Ni2Si in Pnma, neutral Ni vacancy (site 1 of 2), 24-atom cell | DFT (PBEsol) | density of states N(E) averaged over approximately EF ± 0.4 eV 0.416 states/eV per atom
tetragonal TiRuNiAl intermetallic in P4mm, Sc substitutional on Ti, Sc doping level: 25% | MS2 | density of states N(E) averaged over approximately EF ± 0.4 eV 0.346 states/eV per atom